C14H16CdI2N4O2 in C2/c | r2SCAN+rVV10 | mean atomic volume 11.5 Å³ per atom
VMo2Te4Se2 in P3m1 | r2SCAN+rVV10 | mean atomic volume 24.7 Å³ per atom
Y2Nb2C3 in C2/m | DFT-r2SCAN | mean atomic volume 15.7 Å³ per atom
ThPt2Ge2 in P4/nmm | DFT-r2SCAN | mean atomic volume 19.1 Å³ per atom
MgPdPtGa in F-43m | DFT-r2SCAN | mean atomic volume 14.9 Å³ per atom
KGd(SO4)2 in P-1 | DFT-r2SCAN | mean atomic volume 13.5 Å³ per atom
Ba6PuO8 in Fm-3m | r2SCAN+U | mean atomic volume 21.6 Å³ per atom
Sc6CO5 in C2/m | DFT-r2SCAN | mean atomic volume 11.3 Å³ per atom
NiRhPt2 in P4/mmm | DFT-r2SCAN | mean atomic volume 13.9 Å³ per atom
ScHf2Si2 in P4/mbm | DFT-r2SCAN | mean atomic volume 18.2 Å³ per atom
KScCu2P2 in P-3m1 | DFT-r2SCAN | mean atomic volume 18.8 Å³ per atom
PbMgHgF6 in P-31c | DFT-r2SCAN | mean atomic volume 15.6 Å³ per atom
La3Pd2Si2N3 in I4/mmm | DFT-r2SCAN | mean atomic volume 17.2 Å³ per atom
Pd2Pt3Ga in C2/m | DFT-r2SCAN | mean atomic volume 15.0 Å³ per atom
C8H3F2NO in P212121 | r2SCAN+rVV10 | mean atomic volume 10.6 Å³ per atom
Zr6IrPt in I4/mmm | DFT-r2SCAN | mean atomic volume 20.5 Å³ per atom